Formula; Space group; Case; Method; Remark; Theoretical band gap [eV]; lab value
potassium gallium hydride (KGaH2); Cmcm, no. 63; (001)-oriented surface, 18.0 Å thick film; DFT-LDA; doubtful: the gap is so narrow that the bands may be crossed or inverted; 0.04; -
scandium tin silicide (Sc6Sn2Si); P-62m, no. 189; -; r2SCAN meta-GGA; -; 0.00; -
intermetallic Ta3Al (010) surface; Cmcm, no. 63; 9.5 Å thick film; r²SCAN+rVV10+SOC; -; 0.00; bulk Ta3Al (phase not stated): band gap = 0 eV (metallic, no gap)
Ta5Ru; Cmmm; (010) surface, 6.8 Å film; WC; -; 0.00; -
titanium monosilicide (100) surface; Cmmm, no. 65; 16.2 Å thick film; HSEsol; -; 0.00; bulk TiSi (Pnma): band gap = 0 eV (metallic, no gap)
intermetallic TaNb8; I4/mmm, no. 139; -; HSE06 hybrid DFT; -; 0.00; -
intermetallic Ca4PdIn (010) surface; C2/c, no. 15; 13.8 Å thick film; r²SCAN+rVV10; -; 0.00; -
silver orthosilicate (001) surface; P42/n, no. 86; 4.6 Å thick film; HSE12s; -; 1.72; -
ordered WS1.5Te0.5; C2/m, no. 12; freestanding sheet, 4L; rVV10; -; 0.68; -
ordered In0.6Al0.4P0.2As0.8 (100) surface; Imm2, no. 44; 8.3 Å thick film; DFT (PBEsol); -; 1.01; -
intermetallic CoCu6Al (11-20) surface; R-3m, no. 166; 8.0 Å thick film; HISS; -; 0.00; -
MgZn2S2Te; Imm2; (010) surface, 10.2 Å film; HSE12; -; 2.43; -
intermetallic V2W5; -; thin (001)-oriented layer, ≈14-Å-thick layer, film plane {310} in the underlying cubic frame; WC; -; 0.00; -
intermetallic CrNi5 (10-10) surface; P-62m, no. 189; 3.7 Å thick film; HSE06 hybrid DFT; -; 0.00; -
InAlAsSb; P3m1; -; r2SCAN meta-GGA; doubtful: the gap is so narrow that the bands may be crossed or inverted; 0.12; -
intermetallic Ca4Zn2Al (10-11) surface; R-3m, no. 166; 8.7 Å thick film; r2SCAN meta-GGA; -; 0.00; -
La2Pd3Zn6; P-62m; -; HISS; -; 0.00; -
KLi2AcBi2; P-3m1; (11-20) surface, 9.8 Å film; HSEsol; -; 1.08; -
intermetallic PtPd3 (100) surface; I4/mmm, no. 139; 3.9 Å thick film; HSE06 hybrid DFT; -; 0.00; -
ordered LaAl0.75Ga0.25; C2/m, no. 12; -; DFT (PBEsol); -; 0.00; -
Ti2C; P-3m1; (10-10) surface, 10.5 Å film; HSE06 hybrid DFT; -; 0.00; -
magnesium carbodiimide (11-20) surface; R-3m, no. 166; 4.9 Å thick film; HSE06 hybrid DFT; -; 4.21; -
Ge2Si; P2/m, no. 10; -; HSE12s; -; 1.02; -
intermetallic YHf2Rh3 (110) surface; P4/mmm, no. 123; 9.1 Å thick film; DFT (PBEsol); -; 0.00; -